- copper mercury aluminum telluride (CuHgAlTe3) (#20): r2SCAN+rVV10 formation energy -0.31 eV/atom
- hexagonal GaTe (#194), (0001) face: r2SCAN ionization energy 5.15 eV; vs observed: GaTe (C2/m): ionisation energy = 4.95 eV
- aluminum molybdenum oxide (Al3MoO6) (#11): r2SCAN+U shear modulus 83 GPa, Young's modulus 218 GPa
- scandium thorium nitride (Sc2ThN3) (#164): r2SCAN density 7.57 g/cm³, energy above competing phases 147 meV/atom, cohesive energy 6.61 eV/atom, states at Fermi level 0.24 per eV per atom
- MgInAlSiO6 (R3): HSE06 calculated least direct gap 5.04 eV
- intermetallic FeRh3 (#221), (111) face: r2SCAN surface energy 2.12 J/m2
- WBS4 (#4), (001) face, against: water: r2SCAN+rVV10 semilocal ionisation energy 5.68 eV, semilocal electron affinity 3.61 eV
- Sc2CI2 (#165), (0001) face: r2SCAN+rVV10 surface energy 0.13 J/m2
- cerium beryllium oxide (Ce6BeO12) (#148): PBEsol formation energy -3.22 eV/atom
- cinnabar-type HgTe, (10-10) face: HSE06, as a correction to r2SCAN+rVV10 ionisation energy by HSE06 5.13 eV, electron affinity by HSE06 4.25 eV; vs observed: HgTe (F-43m): ionisation energy = 5.5 eV (photoelectric threshold), electron affinity = 5.5 eV
- aluminum titanium molybdenum oxide (Al16Ti7MoO40) (#25): HSE06 formation energy -3.08 eV/atom
- intermetallic CsAg2Cd4 (#140): r2SCAN+rVV10 shear modulus 14 GPa, Young's modulus 39 GPa
- Ba9Ca3La4Fe8O30 (P1), interstitial O: r2SCAN+U binding energy of one added O atom -0.08 eV, volume that one added O atom takes up 7.7 Å³, change of the cell's net moment with one O atom added 0.00 μB, size of the change of volume on adding one O atom 7.7 Å³
- Cs4Rb2MgV2PoO8 (#164), N_{O}: r2SCAN, against HSE06's band edges dopant acceptor level above the valence-band top 0.35 eV, defect's deepest level, from the nearer band edge 0.35 eV
- intermetallic Hf6Mn7Cd8 (#2): r2SCAN volume 18.8 Å³/atom
- magnesium manganese nitride (MgMn4N5) (#87), (001) face, slab: large: RPBE adsorption energy of H by RPBE -0.20 eV
- double perovskite Ca2GaTaO6: r2SCAN bulk modulus 185 GPa
- hafnium telluride (HfTe8) (#148): r2SCAN+rVV10 formation energy -0.26 eV/atom
- sodium titanium oxide (Na2Ti5O11) (#12): PBEsol volume 11.3 Å³/atom
- barium calcium palladium silicide (BaCaPd4Si4) (#123), (001) face, another cut: r2SCAN surface energy 0.91 J/m2
- niobium germanide (Nb5Ge3) (#99): r2SCAN volume 17.1 Å³/atom
- hafnium zirconium carbide (Hf4Zr12C15) (#229): r2SCAN net magnetic moment 0.00 μB/atom
- Ti6SiN4 (#63), (130) face: the study of adsorption in BEEF-vdW (on RPBE's structures) spread of the adsorption energy of H over BEEF-vdW's ensemble 0.09 eV
- indium selenide (In2Se5) (#15): HSE06 calculated band gap 1.90 eV
- Cs3Ga13As10 (R-3): HSE06 calculated least direct gap 1.19 eV
- tungsten nitride (WN2) (#181), H_{i}: r2SCAN, against HSE06's band edges formation energy of interstitial H⁺ at the valence-band top -1.24 eV
- CuReO4 (P2/c): r2SCAN+U+rVV10 formation energy -1.50 eV/atom
- Ti4Pd20AgAu11In4 (P2): r2SCAN density 13.08 g/cm³, energy above competing phases 17 meV/atom, cohesive energy 4.22 eV/atom, states at Fermi level 0.17 per eV per atom
- NdBN2 (#167): r2SCAN formation energy -1.54 eV/atom
- Hf12O23 (C2), (010) surface: r2SCAN surface energy 1.44 J/m2
- copper zirconium tin telluride (CuZr4Sn3Te4) (#111): PBEsol net magnetic moment 0.00 μB/atom
- intermetallic TaW3 (#71): r2SCAN elongation of the equilibrium shape 1, flatness of the equilibrium shape 1.01, share of the equilibrium shape on its main form of face 40 %, mean surface energy of the equilibrium shape 3.51 J/m², formation energy of a 5 nm particle 0.357 eV per atom, sphericity of the equilibrium shape 0.96